Relaxed structures from a DFT study of Mo substituting for Al at the Σ11 (113)[1-10] symmetric tilt grain boundary in L12 Al3Sc

They can include metastable forms and reference structures, such as a clean host or a free molecule. Learned potentials proposed many of the starting structures, and made any amorphous part.

A periodic cell (Al131MoSc44), relaxed in r2SCAN with the first 24 atoms held:
176
Lattice="11.5587 0 0 -2.8897 9.5839 0 0 0 27.6791" pbc="T T T"
Al 4.335 4.705 0
Al 10.114 4.705 0
Sc 1.445 4.833 0
Sc 7.224 4.833 0
Al 0.033 9.565 0
Al 2.856 9.565 0
Al 5.812 9.565 0
Al 8.636 9.565 0
Al -0.01 2.573 1.354
Al 2.9 2.573 1.354
Al 5.769 2.573 1.354
Al 8.679 2.573 1.354
Al 1.445 7.404 1.386
Al 7.224 7.404 1.386
Sc -1.445 7.397 1.471
Sc 4.335 7.397 1.471
Sc -1.445 7.397 26.208
Sc 4.335 7.397 26.208
Al -0.01 2.573 26.325
Al 2.9 2.573 26.325
Al 5.769 2.573 26.325
Al 8.679 2.573 26.325
Al 1.445 7.404 26.293
Al 7.224 7.404 26.293
Sc 4.33 0.412 2.622
Sc 10.11 0.412 2.612
Al 1.443 0.464 2.562
Al 7.22 0.468 2.562
Al 0.007 5.188 2.555
Al 2.878 5.191 2.558
Al 5.784 5.19 2.555
Al 8.659 5.189 2.556
Sc 1.442 3.041 3.841
Sc 7.219 3.049 3.842
Al 10.109 3.047 3.813
Al 4.33 3.052 3.808
Al -0.003 7.84 3.853
Al 2.883 7.843 3.853
Al 5.778 7.845 3.855
Al 8.663 7.844 3.853
Sc -1.45 5.656 5.045
Sc 4.331 5.662 5.047
Al 7.22 5.67 5.05
Al -0.007 0.87 5.069
Al 2.884 0.875 5.078
Al 5.769 0.878 5.078
Al 8.663 0.875 5.066
Al 1.441 5.664 5.053
Al -0.006 3.493 6.307
Al 2.892 3.484 6.311
Al 5.769 3.496 6.313
Al 8.665 3.497 6.318
Al -1.453 8.271 6.314
Sc 1.436 8.28 6.302
Al 4.322 8.272 6.326
Sc 7.216 8.277 6.31
Sc 1.427 1.308 7.53
Sc 7.23 1.306 7.522
Al 10.104 1.317 7.541
Al -0.006 6.099 7.533
Al 2.882 6.114 7.536
Al 5.789 6.093 7.537
Al 8.664 6.09 7.54
Al 4.355 1.316 7.618
Al 1.44 3.915 8.794
Sc 10.121 3.935 8.802
Sc 4.315 3.965 8.794
Al -0.014 8.712 8.76
Al 5.781 8.72 8.774
Al 8.666 8.717 8.766
Al 2.852 8.8 8.809
Al 7.192 3.873 8.853
Al 2.96 1.729 9.975
Al 0.002 1.753 9.987
Mo 5.764 1.761 9.998
Al 8.586 1.776 10.005
Sc 1.437 6.545 9.996
Al -1.445 6.55 10.026
Al 4.329 6.555 10.034
Sc 7.228 6.559 10.003
Al 5.819 4.343 11.227
Sc -1.46 9.184 11.215
Al 1.471 9.199 11.186
Sc 4.334 9.174 11.237
Al 0.005 4.412 11.284
Al 2.872 4.418 11.279
Al 8.677 4.422 11.289
Al 7.218 9.148 11.274
Al 7.207 2.211 12.346
Al 1.453 2.194 12.425
Sc 4.344 2.211 12.376
Sc 10.123 2.21 12.383
Al 0.003 7.045 12.472
Al 2.866 7.047 12.488
Al 5.783 7.005 12.477
Al 8.677 7.03 12.486
Al 0.039 0.028 13.839
Al 2.864 0.013 13.821
Al 8.645 0.037 13.835
Sc 1.454 4.767 13.833
Sc 7.241 4.771 13.838
Al -1.432 4.899 13.839
Al 4.35 4.91 13.826
Al 5.823 -0.001 13.856
Al 1.46 2.184 15.203
Al 7.239 2.17 15.157
Al 0.003 7.022 15.182
Al 2.913 7.014 15.199
Al 5.781 7.028 15.182
Al 8.689 7.023 15.189
Sc 4.349 2.184 15.305
Sc 10.132 2.198 15.318
Al 0.024 4.402 16.388
Al 2.895 4.398 16.385
Al 5.8 4.395 16.382
Al 8.67 4.399 16.386
Al 1.461 9.125 16.398
Al 7.238 9.129 16.402
Sc -1.431 9.182 16.452
Sc 4.35 9.178 16.461
Al -1.435 6.543 17.646
Al 4.346 6.54 17.643
Al 0.018 1.747 17.691
Al 2.899 1.746 17.686
Al 5.796 1.748 17.682
Al 8.677 1.747 17.687
Sc 1.454 6.54 17.673
Sc 7.234 6.541 17.668
Al 1.456 3.925 18.887
Sc 4.345 3.93 18.873
Al 7.234 3.926 18.887
Sc 10.124 3.93 18.873
Al 0.01 8.713 18.905
Al 2.896 8.714 18.905
Al 5.791 8.712 18.907
Al 8.676 8.714 18.906
Sc 1.455 1.31 20.142
Al 4.344 1.317 20.147
Sc 7.233 1.309 20.141
Al 10.123 1.316 20.146
Al 0.006 6.096 20.14
Al 2.899 6.096 20.141
Al 5.787 6.096 20.141
Al 8.68 6.098 20.14
Al 0.005 3.494 21.37
Al 2.899 3.494 21.372
Al 5.784 3.493 21.37
Al 8.678 3.493 21.371
Al -1.439 8.273 21.363
Sc 1.451 8.28 21.371
Al 4.341 8.273 21.365
Sc 7.23 8.279 21.372
Al 0.009 0.875 22.608
Al 2.893 0.876 22.608
Al 5.788 0.874 22.608
Al 8.671 0.875 22.608
Sc -1.439 5.661 22.636
Al 1.451 5.666 22.627
Sc 4.339 5.66 22.636
Al 7.23 5.666 22.627
Sc 1.448 3.048 23.841
Sc 7.227 3.048 23.842
Al 0.006 7.844 23.825
Al 2.89 7.843 23.825
Al 5.785 7.844 23.826
Al 8.67 7.843 23.825
Al 4.337 3.049 23.868
Al 10.117 3.05 23.868
Sc 4.338 0.411 25.061
Sc 10.116 0.412 25.061
Al 1.448 0.467 25.12
Al 7.226 0.466 25.121
Al 0.01 5.189 25.124
Al 2.883 5.19 25.124
Al 5.789 5.189 25.124
Al 8.662 5.191 25.124

A slab (Al131MoSc44), relaxed in r2SCAN with the first 24 atoms held:
176
Lattice="11.5587 0 0 -2.8897 9.5839 0 0 0 39.16" pbc="T T F"
Sc -1.445 7.403 18.724
Sc 4.334 7.403 18.724
Al -0.007 2.579 18.839
Al 2.896 2.579 18.839
Al 5.773 2.579 18.839
Al 8.675 2.579 18.839
Al 1.444 7.412 18.81
Al 7.224 7.412 18.81
Al 4.334 4.71 20.189
Al 10.114 4.71 20.189
Sc 1.444 4.84 20.193
Sc 7.224 4.84 20.193
Al 0.034 9.574 20.193
Al 2.855 9.574 20.193
Al 5.814 9.574 20.193
Al 8.635 9.574 20.193
Al -0.008 2.581 21.546
Al 2.897 2.581 21.546
Al 5.772 2.581 21.546
Al 8.677 2.581 21.546
Al 1.444 7.412 21.581
Al 7.224 7.412 21.581
Sc -1.445 7.401 21.663
Sc 4.334 7.401 21.663
Sc 1.446 4.729 6.497
Sc 7.226 4.729 6.497
Al -1.443 4.983 6.55
Al 4.336 4.983 6.55
Al 0.082 9.556 6.591
Al 2.809 9.557 6.59
Al 5.862 9.556 6.591
Al 8.589 9.557 6.59
Al 1.446 2.104 7.559
Al 7.225 2.104 7.559
Al 0.027 6.992 7.623
Al 2.866 6.992 7.622
Al 5.806 6.992 7.623
Al 8.645 6.992 7.622
Sc 4.336 2.245 7.659
Sc 10.115 2.244 7.659
Al 0 4.364 8.936
Al 2.891 4.365 8.938
Al 5.779 4.364 8.936
Al 8.671 4.364 8.938
Sc -1.444 9.122 8.988
Sc 4.336 9.122 8.988
Al 1.446 9.154 8.992
Al 7.225 9.154 8.992
Al 2.878 1.759 10.15
Al 8.658 1.758 10.149
Al -1.444 6.513 10.123
Al 4.335 6.513 10.123
Al 0.013 1.759 10.151
Al 5.792 1.759 10.151
Sc 1.446 6.52 10.216
Sc 7.225 6.52 10.216
Al 1.446 3.928 11.433
Sc 4.335 3.928 11.42
Al 7.225 3.928 11.433
Sc 10.115 3.928 11.42
Al -0.004 8.705 11.429
Al 2.897 8.705 11.428
Al 5.775 8.705 11.429
Al 8.676 8.705 11.429
Sc 1.446 1.318 12.645
Al 4.335 1.313 12.64
Sc 7.225 1.318 12.644
Al 10.114 1.313 12.64
Al -0.005 6.099 12.666
Al 2.897 6.099 12.666
Al 5.774 6.099 12.666
Al 8.676 6.099 12.666
Al -0.003 3.492 13.894
Al 2.894 3.491 13.894
Al 5.776 3.491 13.894
Al 8.673 3.491 13.894
Al -1.445 8.284 13.896
Sc 1.445 8.287 13.885
Al 4.335 8.284 13.896
Sc 7.224 8.287 13.885
Al 0.002 0.883 15.119
Al 2.887 0.883 15.119
Al 5.781 0.883 15.119
Al 8.667 0.883 15.119
Al 1.445 5.669 15.141
Al 7.225 5.669 15.141
Sc -1.444 5.663 15.163
Sc 4.335 5.663 15.163
Al 0.002 7.851 16.343
Al 2.887 7.85 16.342
Al 5.782 7.851 16.343
Al 8.666 7.851 16.342
Sc 1.445 3.053 16.358
Al 4.335 3.052 16.385
Sc 7.224 3.052 16.358
Al 10.114 3.052 16.385
Sc 4.334 0.419 17.575
Sc 10.113 0.419 17.575
Al 1.445 0.47 17.633
Al 7.224 0.471 17.634
Al 0.01 5.196 17.64
Al 2.88 5.197 17.641
Al 5.789 5.196 17.64
Al 8.659 5.196 17.641
Al 0.011 5.196 22.746
Al 2.878 5.197 22.748
Al 5.787 5.197 22.745
Al 8.658 5.196 22.746
Sc 4.335 0.421 22.813
Sc 10.113 0.419 22.802
Al 1.444 0.468 22.753
Al 7.223 0.472 22.758
Sc 1.445 3.044 24.023
Al 10.111 3.049 24.01
Al 4.334 3.057 24.004
Sc 7.223 3.054 24.028
Al 0.002 7.849 24.046
Al 2.889 7.854 24.049
Al 8.666 7.855 24.048
Al 5.779 7.856 24.052
Sc -1.448 5.663 25.23
Al 1.445 5.672 25.223
Sc 4.337 5.67 25.238
Al 7.223 5.677 25.228
Al -0.002 0.875 25.26
Al 2.89 0.879 25.27
Al 5.777 0.885 25.28
Al 8.663 0.88 25.264
Al 0.003 3.494 26.488
Al 2.895 3.481 26.489
Al 5.788 3.499 26.493
Al 8.664 3.499 26.501
Al -1.448 8.278 26.512
Sc 1.442 8.29 26.499
Al 4.332 8.278 26.532
Sc 7.222 8.288 26.511
Sc 1.436 1.317 27.726
Al 10.114 1.323 27.727
Al 0.007 6.094 27.7
Al 2.882 6.097 27.703
Al 5.804 6.086 27.72
Al 8.663 6.092 27.725
Al 4.359 1.309 27.818
Sc 7.23 1.323 27.755
Sc 4.33 3.929 28.93
Sc 10.124 3.925 28.94
Al 1.445 3.889 29.022
Al -0.005 8.723 28.969
Al 5.799 8.735 29.003
Al 8.657 8.739 28.994
Al 2.859 8.796 29.029
Al 7.207 3.856 29.117
Sc 1.445 6.504 30.13
Al -1.436 6.555 30.149
Al 4.325 6.557 30.145
Al 2.957 1.739 30.203
Al -0.001 1.765 30.207
Al 8.629 1.77 30.234
Sc 7.234 6.531 30.182
Mo 5.752 1.735 30.267
Al 5.786 4.338 31.441
Al 1.45 9.148 31.389
Al -0.008 4.408 31.519
Al 2.91 4.388 31.513
Al 8.738 4.436 31.549
Sc -1.455 9.235 31.465
Sc 4.344 9.2 31.501
Al 7.231 9.106 31.593
Al 7.297 2.358 32.496
Al -0.02 7.042 32.545
Sc 4.367 2.118 32.637
Al 1.466 2.358 32.561
Al 5.668 6.848 32.568
Al 2.92 6.941 32.555
Al 8.783 6.989 32.568
Sc 10.157 2.156 32.669

A slab (Al131MoSc44), relaxed in r2SCAN with the first 24 atoms held:
176
Lattice="11.5587 0 0 -2.8897 9.5839 0 0 0 39.16" pbc="T T F"
Sc -1.445 7.403 18.724
Sc 4.334 7.403 18.724
Al -0.007 2.579 18.839
Al 2.896 2.579 18.839
Al 5.773 2.579 18.839
Al 8.675 2.579 18.839
Al 1.444 7.412 18.81
Al 7.224 7.412 18.81
Al 4.334 4.71 20.189
Al 10.114 4.71 20.189
Sc 1.444 4.84 20.193
Sc 7.224 4.84 20.193
Al 0.034 9.574 20.193
Al 2.855 9.574 20.193
Al 5.814 9.574 20.193
Al 8.635 9.574 20.193
Al -0.008 2.581 21.546
Al 2.897 2.581 21.546
Al 5.772 2.581 21.546
Al 8.677 2.581 21.546
Al 1.444 7.412 21.581
Al 7.224 7.412 21.581
Sc -1.445 7.401 21.663
Sc 4.334 7.401 21.663
Sc 1.446 4.729 6.497
Sc 7.225 4.729 6.497
Al -1.443 4.984 6.55
Al 4.336 4.984 6.55
Al 0.082 9.556 6.591
Al 2.809 9.557 6.59
Al 5.861 9.556 6.591
Al 8.589 9.558 6.589
Al 1.446 2.105 7.559
Al 7.225 2.105 7.559
Al 0.027 6.992 7.623
Al 2.866 6.992 7.622
Al 5.806 6.992 7.623
Al 8.645 6.992 7.622
Sc 4.336 2.245 7.659
Sc 10.115 2.245 7.659
Al 0 4.365 8.936
Al 2.891 4.365 8.938
Al 5.779 4.365 8.936
Al 8.671 4.365 8.938
Sc -1.444 9.122 8.988
Sc 4.336 9.122 8.988
Al 1.446 9.155 8.992
Al 7.225 9.155 8.992
Al 2.878 1.759 10.15
Al 8.658 1.759 10.15
Al -1.444 6.514 10.123
Al 4.335 6.513 10.123
Al 0.013 1.76 10.151
Al 5.792 1.76 10.151
Sc 1.446 6.52 10.216
Sc 7.225 6.52 10.216
Al 1.446 3.929 11.433
Sc 4.335 3.929 11.42
Al 7.225 3.928 11.433
Sc 10.115 3.929 11.42
Al -0.004 8.706 11.429
Al 2.897 8.706 11.429
Al 5.775 8.706 11.429
Al 8.676 8.706 11.429
Sc 1.446 1.319 12.645
Al 4.335 1.313 12.641
Sc 7.225 1.319 12.645
Al 10.115 1.313 12.64
Al -0.005 6.099 12.666
Al 2.896 6.1 12.666
Al 5.774 6.099 12.666
Al 8.676 6.1 12.666
Al -0.003 3.492 13.894
Al 2.894 3.492 13.894
Al 5.776 3.492 13.894
Al 8.674 3.492 13.894
Al -1.444 8.284 13.896
Sc 1.445 8.288 13.886
Al 4.335 8.284 13.896
Sc 7.224 8.288 13.885
Al 0.002 0.884 15.119
Al 2.888 0.883 15.12
Al 5.781 0.884 15.119
Al 8.667 0.883 15.119
Al 1.445 5.67 15.141
Al 7.225 5.67 15.141
Sc -1.444 5.664 15.163
Sc 4.335 5.664 15.163
Al 0.002 7.851 16.343
Al 2.887 7.85 16.343
Al 5.782 7.851 16.343
Al 8.666 7.851 16.343
Sc 1.445 3.053 16.357
Al 4.335 3.052 16.386
Sc 7.225 3.053 16.358
Al 10.114 3.053 16.385
Sc 4.334 0.419 17.575
Sc 10.113 0.419 17.576
Al 1.445 0.472 17.635
Al 7.224 0.471 17.634
Al 0.01 5.196 17.64
Al 2.879 5.196 17.642
Al 5.789 5.196 17.641
Al 8.659 5.197 17.641
Al 0.008 5.198 22.749
Al 2.878 5.199 22.744
Al 5.789 5.197 22.744
Al 8.66 5.198 22.75
Sc 4.333 0.421 22.807
Sc 10.115 0.419 22.805
Al 1.445 0.469 22.759
Al 7.224 0.472 22.754
Al 10.115 3.05 24.011
Sc 1.446 3.057 24.022
Al 4.334 3.053 24.01
Sc 7.222 3.055 24.024
Al 2.887 7.854 24.049
Al 5.782 7.852 24.048
Al 8.669 7.855 24.049
Al -0.001 7.856 24.05
Sc -1.444 5.666 25.238
Al 1.45 5.672 25.247
Sc 4.333 5.669 25.225
Al 7.219 5.672 25.246
Al 0.005 0.877 25.261
Al 2.886 0.879 25.264
Al 5.782 0.879 25.266
Al 8.666 0.877 25.263
Al 0 3.481 26.489
Al 2.881 3.507 26.496
Al 5.787 3.511 26.496
Al 8.671 3.484 26.488
Al -1.445 8.278 26.518
Sc 1.449 8.282 26.507
Al 4.335 8.279 26.524
Sc 7.221 8.283 26.506
Sc 1.446 1.313 27.736
Al 4.339 1.292 27.724
Sc 7.224 1.312 27.734
Al 10.108 1.298 27.729
Al 0.024 6.079 27.719
Al 8.646 6.079 27.716
Al 2.95 6.118 27.811
Al 5.72 6.12 27.81
Sc 4.336 3.878 28.941
Sc 10.113 3.894 28.938
Al 1.436 3.885 29.03
Al 7.235 3.888 29.029
Al 2.953 8.635 29.039
Al 5.719 8.642 29.038
Al 0.025 8.723 28.991
Al 8.646 8.726 28.991
Al 0 1.738 30.218
Al 2.882 1.742 30.231
Al 5.786 1.724 30.22
Al 8.671 1.722 30.207
Al -1.445 6.53 30.176
Sc 1.415 6.495 30.179
Mo 4.338 6.494 30.246
Sc 7.254 6.502 30.174
Al -0.026 4.361 31.541
Al 2.948 4.377 31.499
Al 5.717 4.393 31.497
Al 8.702 4.377 31.529
Sc -1.442 9.198 31.475
Al 1.428 9.063 31.572
Al 7.243 9.097 31.556
Sc 4.332 9.248 31.58
Al 1.458 2.382 32.603
Al 7.207 2.441 32.607
Al -0.063 6.92 32.604
Al 8.713 6.933 32.607
Al 2.956 6.965 32.584
Al 5.731 6.981 32.588
Sc 4.348 2.057 32.683
Sc 10.1 2.107 32.657

A slab (Al131MoSc44), relaxed in r2SCAN with the first 24 atoms held:
176
Lattice="11.5587 0 0 -2.8897 9.5839 0 0 0 39.16" pbc="T T F"
Sc -1.445 7.403 18.724
Sc 4.334 7.403 18.724
Al -0.007 2.579 18.839
Al 2.896 2.579 18.839
Al 5.773 2.579 18.839
Al 8.675 2.579 18.839
Al 1.444 7.412 18.81
Al 7.224 7.412 18.81
Al 4.334 4.71 20.189
Al 10.114 4.71 20.189
Sc 1.444 4.84 20.193
Sc 7.224 4.84 20.193
Al 0.034 9.574 20.193
Al 2.855 9.574 20.193
Al 5.814 9.574 20.193
Al 8.635 9.574 20.193
Al -0.008 2.581 21.546
Al 2.897 2.581 21.546
Al 5.772 2.581 21.546
Al 8.677 2.581 21.546
Al 1.444 7.412 21.581
Al 7.224 7.412 21.581
Sc -1.445 7.401 21.663
Sc 4.334 7.401 21.663
Sc 1.443 4.729 6.497
Sc 7.223 4.729 6.497
Al -1.446 4.983 6.55
Al 4.333 4.984 6.55
Al 0.08 9.556 6.59
Al 2.807 9.557 6.589
Al 5.859 9.556 6.59
Al 8.586 9.557 6.589
Al 1.443 2.104 7.559
Al 7.223 2.104 7.559
Al 0.024 6.992 7.623
Al 2.863 6.992 7.622
Al 5.803 6.992 7.623
Al 8.643 6.992 7.622
Sc 4.333 2.245 7.659
Sc 10.113 2.245 7.659
Al -0.002 4.364 8.936
Al 2.889 4.365 8.938
Al 5.777 4.364 8.936
Al 8.668 4.364 8.938
Sc -1.446 9.122 8.988
Sc 4.333 9.122 8.988
Al 1.444 9.155 8.992
Al 7.223 9.155 8.992
Al 2.876 1.759 10.149
Al 8.656 1.759 10.149
Al -1.446 6.513 10.123
Al 4.333 6.513 10.123
Al 0.011 1.759 10.151
Al 5.79 1.759 10.151
Sc 1.444 6.52 10.216
Sc 7.223 6.52 10.216
Al 1.444 3.928 11.433
Sc 4.334 3.928 11.42
Al 7.223 3.928 11.433
Sc 10.113 3.929 11.42
Al -0.006 8.705 11.429
Al 2.895 8.705 11.428
Al 5.773 8.706 11.428
Al 8.675 8.706 11.428
Sc 1.444 1.318 12.645
Al 4.334 1.313 12.64
Sc 7.223 1.318 12.645
Al 10.113 1.313 12.64
Al -0.007 6.099 12.666
Al 2.895 6.099 12.666
Al 5.773 6.099 12.666
Al 8.674 6.099 12.666
Al -0.005 3.491 13.894
Al 2.893 3.491 13.894
Al 5.775 3.492 13.894
Al 8.672 3.491 13.894
Al -1.446 8.284 13.896
Sc 1.444 8.287 13.885
Al 4.333 8.283 13.896
Sc 7.223 8.287 13.885
Al 0.001 0.883 15.119
Al 2.886 0.883 15.119
Al 5.78 0.883 15.119
Al 8.666 0.883 15.119
Al 1.444 5.67 15.141
Al 7.223 5.67 15.141
Sc -1.445 5.663 15.163
Sc 4.334 5.663 15.162
Al 0.002 7.85 16.343
Al 2.886 7.85 16.343
Al 5.781 7.85 16.343
Al 8.665 7.85 16.343
Sc 1.445 3.052 16.358
Al 4.334 3.052 16.386
Sc 7.224 3.052 16.358
Al 10.114 3.052 16.385
Sc 4.333 0.419 17.575
Sc 10.113 0.419 17.575
Al 1.444 0.471 17.634
Al 7.224 0.47 17.634
Al 0.009 5.196 17.64
Al 2.88 5.197 17.641
Al 5.788 5.196 17.64
Al 8.658 5.197 17.641
Al 0.01 5.198 22.748
Al 2.878 5.198 22.75
Al 5.788 5.197 22.749
Al 8.658 5.198 22.747
Sc 4.334 0.419 22.804
Sc 10.113 0.419 22.803
Al 1.445 0.469 22.753
Al 7.222 0.47 22.755
Sc 1.445 3.051 24.022
Al 4.333 3.051 24.014
Sc 7.221 3.053 24.023
Al 10.113 3.053 24.006
Al 5.777 7.854 24.048
Al 8.668 7.853 24.046
Al 0.004 7.853 24.051
Al 2.883 7.853 24.052
Sc -1.448 5.67 25.237
Al 1.445 5.67 25.241
Sc 4.334 5.672 25.24
Al 7.221 5.67 25.229
Al 0.003 0.879 25.259
Al 2.888 0.88 25.261
Al 5.777 0.881 25.263
Al 8.664 0.881 25.261
Al 0.002 3.487 26.49
Al 2.89 3.489 26.499
Al 5.778 3.493 26.501
Al 8.659 3.491 26.492
Al -1.447 8.275 26.528
Sc 1.443 8.291 26.518
Al 4.333 8.273 26.536
Sc 7.222 8.284 26.49
Sc 1.45 1.31 27.728
Al 4.333 1.314 27.735
Sc 7.216 1.313 27.732
Al 10.111 1.31 27.713
Al 0.01 6.083 27.726
Al 2.876 6.082 27.733
Al 5.776 6.099 27.729
Al 8.666 6.1 27.721
Sc 10.107 3.908 28.928
Al 1.433 3.867 29.047
Sc 4.335 3.907 28.974
Al 0.001 8.713 29.016
Al 2.883 8.719 29.024
Al 8.618 8.746 29.032
Al 5.824 8.751 29.036
Al 7.231 3.867 29.055
Al -0.062 1.656 30.219
Al 2.871 1.737 30.227
Al 8.727 1.667 30.215
Al 5.79 1.751 30.227
Al -1.453 6.504 30.173
Sc 1.433 6.468 30.192
Al 4.336 6.533 30.176
Sc 7.226 6.485 30.171
Mo 7.218 9.01 31.412
Al -0.032 4.266 31.526
Sc -1.451 9.183 31.541
Sc 4.334 9.226 31.545
Al 2.885 4.335 31.557
Al 8.727 4.348 31.581
Al 5.732 4.414 31.625
Al 1.44 9.025 31.595
Al 1.456 2.311 32.618
Al 7.2 2.365 32.608
Al -0.138 6.827 32.579
Al 3.008 6.883 32.579
Al 8.663 7.018 32.562
Al 5.772 7.053 32.567
Sc 10.105 1.832 32.697
Sc 4.335 2.084 32.664

A slab (Al131MoSc44), relaxed in r2SCAN with the first 24 atoms held:
176
Lattice="11.5587 0 0 -2.8897 9.5839 0 0 0 39.16" pbc="T T F"
Sc -1.445 7.403 18.724
Sc 4.334 7.403 18.724
Al -0.007 2.579 18.839
Al 2.896 2.579 18.839
Al 5.773 2.579 18.839
Al 8.675 2.579 18.839
Al 1.444 7.412 18.81
Al 7.224 7.412 18.81
Al 4.334 4.71 20.189
Al 10.114 4.71 20.189
Sc 1.444 4.84 20.193
Sc 7.224 4.84 20.193
Al 0.034 9.574 20.193
Al 2.855 9.574 20.193
Al 5.814 9.574 20.193
Al 8.635 9.574 20.193
Al -0.008 2.581 21.546
Al 2.897 2.581 21.546
Al 5.772 2.581 21.546
Al 8.677 2.581 21.546
Al 1.444 7.412 21.581
Al 7.224 7.412 21.581
Sc -1.445 7.401 21.663
Sc 4.334 7.401 21.663
Sc 1.489 4.738 6.477
Sc 7.184 4.743 6.474
Al -1.445 4.964 6.557
Al 0.084 9.483 6.569
Al 2.813 9.492 6.59
Al 5.862 9.558 6.588
Al 8.594 9.551 6.569
Mo 4.333 4.817 6.673
Al 1.454 2.095 7.54
Al 7.222 2.099 7.549
Al 2.953 6.907 7.596
Al 5.715 6.925 7.572
Al 8.643 6.982 7.631
Sc 4.337 2.195 7.669
Sc 10.119 2.242 7.655
Al 0.034 6.964 7.655
Al 0.018 4.365 8.926
Al 2.955 4.38 8.895
Al 5.719 4.386 8.89
Al 8.654 4.369 8.924
Sc -1.438 9.128 8.979
Al 1.451 9.132 8.994
Sc 4.333 9.123 8.987
Al 7.223 9.147 8.973
Al 0.011 1.757 10.147
Al 5.79 1.77 10.15
Al 8.661 1.76 10.145
Al -1.441 6.508 10.116
Al 4.335 6.512 10.125
Al 2.887 1.767 10.151
Sc 1.459 6.512 10.224
Sc 7.214 6.525 10.21
Al 1.45 3.926 11.431
Sc 4.337 3.934 11.443
Al 7.222 3.93 11.422
Sc 10.115 3.926 11.411
Al -0.004 8.702 11.425
Al 2.897 8.706 11.429
Al 5.775 8.711 11.426
Al 8.679 8.707 11.421
Sc 1.448 1.319 12.64
Al 4.336 1.311 12.642
Sc 7.225 1.32 12.639
Al 10.115 1.312 12.634
Al -0.007 6.096 12.664
Al 2.896 6.1 12.672
Al 5.778 6.103 12.669
Al 8.677 6.1 12.66
Al -0.004 3.488 13.892
Al 2.895 3.487 13.901
Al 5.778 3.487 13.899
Al 8.675 3.489 13.89
Al -1.444 8.282 13.893
Sc 1.445 8.285 13.884
Al 4.336 8.287 13.899
Sc 7.226 8.287 13.881
Al 0 0.884 15.117
Al 2.89 0.883 15.119
Al 5.783 0.883 15.121
Al 8.667 0.884 15.119
Al 1.446 5.668 15.14
Al 7.226 5.669 15.139
Sc -1.444 5.662 15.162
Sc 4.336 5.662 15.16
Al 0.003 7.849 16.342
Al 8.665 7.85 16.341
Al 2.888 7.851 16.343
Al 5.782 7.852 16.343
Sc 1.444 3.05 16.36
Al 4.335 3.051 16.388
Sc 7.226 3.052 16.361
Al 10.115 3.052 16.385
Sc 4.334 0.418 17.577
Sc 10.114 0.419 17.576
Al 1.445 0.469 17.633
Al 7.224 0.47 17.634
Al 0.009 5.195 17.64
Al 2.881 5.196 17.641
Al 5.788 5.196 17.64
Al 8.659 5.197 17.641
Al 0.01 5.197 22.746
Al 2.88 5.197 22.745
Al 5.789 5.197 22.746
Al 8.659 5.197 22.746
Sc 4.335 0.42 22.807
Sc 10.114 0.419 22.807
Al 1.445 0.47 22.754
Al 7.224 0.469 22.754
Sc 1.445 3.051 24.02
Al 4.335 3.053 24.006
Sc 7.225 3.051 24.02
Al 10.114 3.053 24.007
Al 2.888 7.854 24.05
Al 0.001 7.854 24.05
Al 5.781 7.854 24.05
Al 8.667 7.854 24.05
Sc -1.444 5.668 25.232
Al 1.445 5.674 25.228
Sc 4.335 5.668 25.232
Al 7.224 5.673 25.228
Al 0.004 0.879 25.263
Al 2.886 0.88 25.263
Al 5.783 0.879 25.263
Al 8.666 0.879 25.263
Al 0.005 3.493 26.49
Al 2.885 3.493 26.49
Al 5.785 3.493 26.49
Al 8.665 3.493 26.49
Al -1.444 8.278 26.523
Sc 1.445 8.29 26.511
Al 4.335 8.278 26.523
Sc 7.224 8.29 26.511
Sc 1.445 1.318 27.739
Al 4.335 1.319 27.719
Sc 7.225 1.318 27.739
Al 10.114 1.319 27.719
Al 0.008 6.089 27.718
Al 2.884 6.089 27.717
Al 5.787 6.089 27.718
Al 8.663 6.089 27.717
Sc 4.335 3.908 28.936
Sc 10.114 3.908 28.937
Al 1.445 3.902 29.03
Al 7.224 3.902 29.03
Al 0.013 8.73 29.002
Al 2.877 8.73 29.004
Al 5.792 8.73 29.002
Al 8.657 8.73 29.004
Al 0 1.753 30.218
Al 2.89 1.753 30.219
Al 5.779 1.753 30.218
Al 8.669 1.753 30.219
Al -1.444 6.541 30.157
Sc 1.445 6.509 30.167
Al 4.335 6.541 30.157
Sc 7.225 6.509 30.168
Al -0.024 4.38 31.531
Al 2.915 4.38 31.531
Al 5.755 4.38 31.531
Al 8.694 4.38 31.531
Sc -1.444 9.216 31.492
Sc 4.335 9.216 31.492
Al 1.445 9.074 31.6
Al 7.225 9.074 31.6
Al 1.446 2.37 32.603
Al 7.225 2.37 32.603
Al -0.083 6.944 32.562
Al 2.973 6.943 32.56
Al 5.696 6.943 32.563
Al 8.753 6.943 32.561
Sc 4.335 2.117 32.659
Sc 10.114 2.117 32.66
